Crystal  Symmetry  System  Theory  Remark  Result
Si3S4  P212121  -  r2SCAN+rVV10  -  theoretical density 2.06 g/cc; decomposition energy (negative if stable) 33 meV per atom; atomisation energy per atom 4.43 eV per atom
ZrNbO4  C2/m  -  HSE  -  mean atomic volume 11.8 Å³ per atom
rhombohedral TiTa₂N₂  #166  -  r²SCAN  -  theoretical density 12.32 g/cc; atomisation energy per atom 7.38 eV per atom; density of states at the Fermi level 0.415 per eV per atom
TiNbCrMnNi  P4/mmm  -  r²SCAN  -  mean atomic volume 13.6 Å³ per atom
tetragonal ZnHfWO₆  #113  -  r2SCANh  -  net magnetic moment μ 0.00 μB per atom
monoclinic Pt₄Si  #12  -  r²SCAN  -  theoretical density 17.23 g/cc; decomposition energy (negative if stable) 14 meV per atom; atomisation energy per atom 5.95 eV per atom; density of states at the Fermi level 0.51 per eV per atom
tetragonal FeNb₁₅O₁₁  #123  -  r²SCAN  -  shear modulus 112 GPa; Young's modulus of elasticity 289 GPa
cubic W₂₆Ge  #229  -  r²SCAN  -  mean atomic volume 15.9 Å³ per atom
tetragonal RbCl₄F₅  #87  -  r²SCAN  -  calculated E_gap 2.60 eV
tetragonal CuGa₂VN₄  #121  -  r²SCAN  -  theoretical density 5.76 g/cc; decomposition energy (negative if stable) 152 meV per atom; atomisation energy per atom 4.69 eV per atom
orthorhombic BaSrY₂S₅  #62  -  r²SCAN  -  calculated smallest direct gap 1.99 eV
tetragonal Cs₂KMg₃P₃  #129  -  r2SCAN+rVV10  -  mean atomic volume 27.1 Å³ per atom
C15 CaNi₂  #227  (311) surface  r²SCAN  -  WF 3.16 eV
tetragonal Zr₂CrGe₂  #127  -  r²SCAN  -  enthalpy of formation -0.62 eV per atom
monoclinic NiIn₂O₅  #12  -  r2SCAN+U  -  enthalpy of formation -1.43 eV per atom
orthorhombic La₃RuPb  #62  -  r²SCAN  -  mean atomic volume 30.9 Å³ per atom
Rh2As  Fm-3m  -  r²SCAN  -  theoretical density 10.11 g/cc; decomposition energy (negative if stable) -116 meV per atom; atomisation energy per atom 5.11 eV per atom; density of states at the Fermi level 0.34 per eV per atom
tetragonal Mg₄SnO₅  #99  -  r2SCAN+rVV10  -  enthalpy of formation -2.62 eV per atom
orthorhombic Bi₂Ge₂S₅  #62  -  r2SCAN+rVV10  -  calculated smallest direct gap 1.37 eV
trigonal Au₂RuMoO₆  #143  -  r²SCAN  the magnetic order is undecided  net magnetic moment μ 0.08 μB per atom
hexagonal LiCuS  #194  -  r²SCAN  -  enthalpy of formation -0.80 eV per atom
tetragonal Mn₂Be  #140  -  r²SCAN  -  theoretical density 5.79 g/cc; atomisation energy per atom 3.50 eV per atom; density of states at the Fermi level 0.65 per eV per atom
tetragonal PdVF₅  #136  -  r2SCAN+U  -  calculated E_gap 0.74 eV
Te2S3  P3221  -  r²SCAN  -  enthalpy of formation 0.04 eV per atom